DFT results

Compound, Case, Method, Remark, Intrinsic-atomic-orbital (IAO) charge of Sb (ground state) [e]
SiO2 on Si3N4, added Sb atom (bonded to 3 N at 2.11 to 2.43 Å and 1 Si at 2.62 Å; 6.5 Å into the amorphous Si3N4 from the interface) at a Si dangling bond (backed by three N) with Sb in place of the Si (charge -2; 6.5 Å into the amorphous Si3N4 from the interface) in a stack, DFT-HSE06, one small model of the interface; the defect has rebonded away from its first site, 0.74
SiO2 on (001)-oriented Si, added Sb atom (bonded to 3 O at 1.92 to 1.98 Å; 3.0 Å into the amorphous SiO2 from the interface) at a Si dangling bond (backed by three O) with Sb in place of the Si (charge 0; 3.0 Å into the amorphous SiO2 from the interface) in a stack, DFT-HSE06, one small model of the interface, 1.58